First-principles data

r2SCAN+rVV10 with HSE06 band edges predicts that the NaBr(100)/NaYS₂(101̄4) heterojunction has a valence offset (film less substrate) of -1.42 eV and a conduction offset (film less substrate) of 0.738 eV.
r2SCAN+rVV10 with HSE06 band edges predicts that the AlN(101̄0)/Ca₂ZnN₂(110) heterojunction has a valence offset (film less substrate) of -0.656 eV and a conduction offset (film less substrate) of 3.39 eV.
r2SCAN+rVV10 with HSE06 band edges predicts that the LaGaO₃(110)/WSe₂(0001) heterojunction has a valence offset (film less substrate) of -2.04 eV and a conduction offset (film less substrate) of 2.05 eV.
r2SCAN+rVV10 with HSE06 band edges gives Fm-3m SrF2(110) on R-3m SrCN2(01-12), fit 2 a valence offset (film less substrate) of -4.45 eV and a conduction offset (film less substrate) of 0.208 eV.
r2SCAN+rVV10 with HSE06 band edges gives Fm-3m CdF2(110) on F-43m AlP(100), fit 4 a valence offset (film less substrate) of -3.84 eV and a conduction offset (film less substrate) of -0.881 eV.
r2SCAN+rVV10 with HSE06 band edges predicts that the tetragonal GeO₂(100)/SiO₂(110) [I4̄2d] heterojunction has a valence offset (film less substrate) of 0.480 eV and a conduction offset (film less substrate) of -3.60 eV.
r2SCAN+rVV10 with HSE06 band edges predicts that the trigonal GeO₂(101̄0)/Si₂N₂O(010) heterojunction, fit 2 has a valence offset (film less substrate) of -1.77 eV and a conduction offset (film less substrate) of -2.98 eV.
r2SCAN+rVV10 with HSE06 band edges predicts that the InGaAs₂(001) [zincblende (100)]/InP(100) heterojunction, fit 2 has a valence offset (film less substrate) of 0.488 eV and a conduction offset (film less substrate) of -0.334 eV.
r2SCAN+rVV10 with HSE06 band edges predicts that the tetragonal ZrO₂(001)/TcP₃(100) heterojunction has a valence offset (film less substrate) of -4.11 eV and a conduction offset (film less substrate) of 0.629 eV.
r2SCAN+rVV10 with HSE06 band edges predicts that the PbF₂(110)/SnF₃(100) heterojunction has a valence offset (film less substrate) of -0.653 eV and a conduction offset (film less substrate) of 0.804 eV.
r2SCAN+rVV10 with HSE06 band edges gives the LiF(100)/Bi₁₂GeO₂₀(110) heterojunction a valence offset (film less substrate) of -3.08 eV and a conduction offset (film less substrate) of 5.40 eV.
r2SCAN+rVV10 with HSE06 band edges predicts that the SnO₂(101)/monoclinic Ga₂O₃(100) heterojunction has a valence offset (film less substrate) of 0.222 eV and a conduction offset (film less substrate) of -1.09 eV.
r2SCAN+rVV10 with HSE06 band edges predicts that Pm-3m KMgF3(100) on I4/mmm Ba2SnO4(001) has a valence offset (film less substrate) of -3.70 eV and a conduction offset (film less substrate) of 1.67 eV.
r2SCAN+rVV10 with HSE06 band edges predicts that the PbTe(100)/Gd₂Ti₂O₇(100) heterojunction (remark: 4f levels left out) has a valence offset (film less substrate) of 2.55 eV and a conduction offset (film less substrate) of -1.55 eV.
r2SCAN+rVV10 with HSE06 band edges predicts that the NaBr(110)/TiCoSb(110) heterojunction, fit 3 has a valence offset (film less substrate) of -3.86 eV and a conduction offset (film less substrate) of 0.0751 eV.
r2SCAN+rVV10 with HSE06 band edges predicts that the Lu₂Sn₂O₇(110)/ferroelectric orthorhombic HfO₂(110) heterojunction has a valence offset (film less substrate) of -0.459 eV and a conduction offset (film less substrate) of -2.05 eV.
r2SCAN+rVV10 with HSE06 band edges gives the Li₃PO₄(100)/HfSiO₄(110) heterojunction a valence offset (film less substrate) of 2.70 eV and a conduction offset (film less substrate) of 3.37 eV.
r2SCAN+rVV10 with HSE06 band edges predicts that the hexagonal BN(0001)/Ca₂ZnN₂(001) heterojunction, fit 2 has a valence offset (film less substrate) of -4.01 eV and a conduction offset (film less substrate) of -0.0944 eV.
r2SCAN+rVV10 with HSE06 band edges gives the PbF₂(111)/rhombohedral Ga₂O₃(0001) heterojunction a valence offset (film less substrate) of -0.00503 eV and a conduction offset (film less substrate) of 0.789 eV.
r2SCAN+rVV10 with HSE06 band edges gives the MgO(100)/LiO(101̄0) heterojunction a valence offset (film less substrate) of -0.452 eV and a conduction offset (film less substrate) of 1.88 eV.
r2SCAN+rVV10 with HSE06 band edges predicts that the Ag₃PSe₄(010)/BaZnOS(011) heterojunction has a valence offset (film less substrate) of 0.396 eV and a conduction offset (film less substrate) of -1.65 eV.
r2SCAN+rVV10 with HSE06 band edges predicts that the LiCl(100)/Cu₂ZnGeS₄(110) heterojunction, fit 2 has a valence offset (film less substrate) of -2.55 eV and a conduction offset (film less substrate) of 3.68 eV.
r2SCAN+rVV10 with HSE06 band edges gives the LiI(100)/CaAgAs(101̄0) heterojunction, fit 2 a valence offset (film less substrate) of -2.95 eV.
r2SCAN+rVV10 with HSE06 band edges gives the WO₃(001)/monoclinic HfZrO₄(001) [ferroelectric hafnia (100)] heterojunction a valence offset (film less substrate) of -1.34 eV and a conduction offset (film less substrate) of -5.39 eV.